## HfO₂ in Pca2₁, (Si_Hf–C_O) defect complex, charge +4, at a 4-fold site of O, C1 symmetry, local vibrational mode: the 2nd highest of 5, mainly a stretch of O-C
r2SCAN meta-GGA results
remark: its lab check passed, but had no case like this
harmonic vibrational frequency shift on substituting ¹³C for the defect's ¹²C: -35.9 cm^-1
¹⁶O → ¹⁸O isotope shift of the harmonic frequency for an O atom 1.28 Å from the defect C atom: -25.2 cm^-1

## Si(100)-(2×1), with one Cl on each dimer atom, etch step Cl(g) → Cl (on its neighbour Si), with none of the surface's bonds parted (the first reaction of Cl• near the C-Si back bond of (*Si)2(*SiCl)CCl; C in place of the reacting Si atom), 1.18 nm² cell
r2SCAN+rVV10 results
remark: its electronic state is in doubt; the etchant has already bound at the start; the saddle may be that of another motion
Si-Cl separation at the saddle point (bond formed in the reaction): 2.53 angstrom
lower bound on the imaginary-mode wavenumber of the transition state: 154 cm^-1

## gas-phase dissociative ionization e⁻ + PCl2(SMe) → PCl2 + SMe⁺ (rearranged) + 2 e⁻
r2SCAN-D4//ωB97X-D3(BJ) results
remark: not checked against measurements
thermodynamic threshold (T = 0 K): 10.52 eV

## SH/H-terminated Ge(100)-(2×1) (one of each per dimer, all SH on the same side of the dimer row), band of the bend of SH bonded to Ge and Hf (the higher in wavenumber of 2 such; one mode per cell) at the reacting site after the step S-H* + HfCl4 → S-HfCl3* + HCl, 1.3 nm² cell
DFT (PBEsol) results
remark: not checked against measurements; the product may have lower forms
infrared intensity per cell for polarization perpendicular to the surface: 0.0 km/mol

## gas-phase ligand-exchange intermediate (reactants IrCl(CO)₃ + AlI₃, products IrI(CO)₃ + AlClI₂), singlet, with both the old and the new bonds, off the path
ωB97X-D3(BJ) results
ΔS with respect to the free reactants at 298 K and 1 bar: -179.5 J/(mol K)
total Hirshfeld charge of the reactant 1 fragment: 0.18 e

## CH on Se's site in free-standing monolayer PdSe2 (pentagonal)
rev-vdW-DF2 results
charge state with the lowest formation energy at midgap E_F: -1 e

## rearranged OH-terminated amorphous Al₂O₃ with 3.6 OH/nm² replaced by Cl, 1.11 nm² cell
RPBE//r2SCAN+rVV10 results
remark: a rebuilt layer, which a real surface needn't reach; one patch of a glass that a learned potential made
change in the vacuum level from the unmodified surface, with potentials aligned deep in the slab: 2.48 eV

## amorphous InZnO_x (In/Zn = 1/5), O atom (bonded to 4 Zn; 3.09 Å from the defect) at an O vacancy holding one H (charge +1; as H on metal; the missing O was bonded to 1 In and 3 Zn; nearest metals Zn at 2.0 Å, Zn at 2.2 Å, In at 2.6 Å, Zn at 2.7 Å and Zn at 3.2 Å)
LAK on r2SCAN geometries results
remark: such values missed their lab check; a learned potential made the glass; the sign means little, as η is near 1
¹⁷O quadrupolar coupling constant C_Q: 2.35 MHz

## SiC in P6₃mc, In_Si at a 90° Si-core Shockley partial on the (0001) basal plane, 4H polytype, Burgers vector 1/3⟨1-100⟩, line along ⟨11-20⟩, glide plane (0001), core structure: glide set, with the double-period reconstruction, one defect per 12.3 Å of line
dielectric-dependent r2SCAN hybrid on r2SCAN geometries results
remark: the same calculation in r2SCAN missed its lab check in Si
dislocation binding energy of the defect with charge -1, positive if attractive: 1.25 eV

## Nb₄N₃ in I4/mmm, solute Zn atoms, rich limits set by the pure elements or spontaneous vacancies, ignoring other compounds
optB86b-vdW on r2SCAN geometries results
remark: not checked against measurements; this route is in doubt
equilibrium E_a for interstitial diffusion from the ground-state site, Nb-rich: 4.86 eV
equilibrium E_a for interstitial diffusion from the ground-state site, N-rich: 6.87 eV

## GaN, (Liᵢ–Mn_Ga) defect complex, charge 0, spin 5/2, about Cs symmetry, nucleus: Mn with 4 N at 1.99 to 2.15 Å and 1 Li at 2.31 Å, part of the defect and with the most spin
HSE06 hybrid DFT results
remark: transition-metal guests' couplings missed their lab check; the orbital term is left out, and may be large
⁵⁵Mn isotropic hyperfine coupling constant: -90.0 MHz
uniaxial hyperfine parameter b of manganese-55 (defined by A∥ = a + 2b): -0.61 MHz

## amorphous Ga2O3, O atom (bonded to 3 Ga; 2.31 Å from the defect) at an O vacancy holding one H (charge +1; as H on metal; the missing O was bonded to 3 Ga; nearest metals Ga at 1.9 Å, Ga at 2.2 Å, Ga at 2.6 Å, Ga at 2.7 Å and Ga at 2.9 Å)
r2SCAN meta-GGA results
remark: not checked against measurements; a learned potential made the glass; without the cell's charged background, about 0.2 eV higher per unit of positive charge; with the core hole its sign may differ
O 1s binding energy shift in the initial-state approximation, relative to the O mean in the pristine film: 0.37 eV
change in the atom's initial-state O 1s binding energy on introducing the defect: 0.54 eV

## α-quartz SiO2(10-10) with 7.6 vicinal silanols per nm², after replacing 5.3 OH per nm² by Cl, reaction OH(surface) + HCl(g) → Cl(surface) + H2O(g), 1.31 nm² cell
r2SCAN+rVV10 results
remark: not checked against measurements
avg. reaction energy, zero to current coverage: 0.43 eV
coverage-averaged reaction energy, 2.3 nm⁻² → this coverage: 0.40 eV

## the reaction Rh(acac)(cod)* → Rh(cyclo[CCH2CH2CHCHCH2CH2CH])(acac)* + H* on Rh(211) precovered with 11.2 H per nm², 1.78 nm² cell, acac: acetylacetonate, cod: 1,5-cyclooctadiene
rev-vdW-DF2 results
C-H bond length in the transition state (breaking bond): 1.43 angstrom
imaginary frequency of the transition state (magnitude, rigid slab): 663 cm^-1
net atomic Bader charges summed over the adsorbate in the transition state: -0.05 e
ZPE correction to the forward barrier: -0.07 eV

## TiSi₂ in Cmcm, vacancy-mediated tantalum diffusion, on Ti's site, paired with a vacancy of Ti, axes a < c < b
r2SCAN meta-GGA results
remark: this method missed its lab check; an upper bound
extrinsic diffusion activation energy (fixed vacancy concentration): 5.35 eV

## additional bismuth atom in the amorphous La₂O₃ matrix, charge +3, Fermi level at mid-gap, mean over cells' lowest sites
r2SCAN+rVV10 on r2SCAN geometries results
remark: not checked against measurements; a learned potential made the glass; the glass settled further in some cells
dissolution energy relative to bulk Bi: 0.17 eV
solution energy relative to a free Bi atom: -2.37 eV